Computed values

- monoclinic Pb2Ga2Te5 [Cm]: GGA-PBEsol crystal density 6.772 g/cm3, average nearest-neighbor distance 2.687 angstrom, unit cell dimension a 13.15 angstrom, unit cell dimension b 6.427 angstrom, lattice parameter c 8.603 angstrom, angle between the a and c axes of the conventional cell 126.5 deg